Calculated properties

When the (001) face of IrO2 (#136) (d_slab = 6.3 Å) is calculated with MACE-MPA-0 (machine-learned potential), the E_surf is 2.0 J/m^2.
We ran PBE on the (11-20) face of In2AlSbAs2 (#156) (d_slab = 4.4 Å) and found that its E_surf is 0.3 J/m^2.
We ran r2SCAN on the (110) face of cubic AlAs (d_slab = 6.0 Å) and found that its E_surf is 0.9 J/m^2.
We ran MACE-MPA-0 (machine-learned potential) on the (100) surface of D022-TiGa3 (I4/mmm) (7.5 Å film) and found that its E_surf is 1.3 J/m^2.
We ran PBEsol on the (0001) face of β-Ge3N4 (#176) (d_slab = 6.2 Å) and found that its E_surf is 2.1 J/m^2.
When the (100) face of Ga3AsSb2 (#44) (d_slab = 8.4 Å) is calculated with RPBE (remark: doubtful: it includes the strain energy of another functional's geometry), the E_surf is 0.3 J/m^2.
We ran LDA on the (11-20) face of InAlPSb (#160) (d_slab = 6.3 Å) and found that its E_surf is 0.6 J/m^2.
When the (10-10) face of hcp Al (d_slab = 9.9 Å) is calculated with revPBE, the E_surf is 0.8 J/m^2. In the lab, Al (fcc, Fm-3m) shows a mean surface energy of 1.169 J/m² (polycrystal, ultrasonic measurement).
When the (001) face of Fe4Co (#139) (d_slab = 14.1 Å) is calculated with r2SCAN+rVV10 (remark: doubtful: it includes the strain energy of another functional's geometry), the E_surf is 3.0 J/m^2.
When the (001) face of monazite-type SrCrO4 (d_slab = 3.4 Å) is calculated with PBEsol (remark: doubtful), the E_surf is 0.3 J/m^2.
We ran PBEsol on the (11-20) face of omega-phase Ti (d_slab = 11.3 Å) and found that its E_surf is 2.3 J/m^2. When Ti (phase not stated) is measured, the mean surface energy is 1.7 J/m² (high temperature, printed temperature unit doubtful).
When the (100) surface of TiW2 (C2/m) (11.8 Å film) is calculated with PBE, the E_surf is 2.9 J/m^2.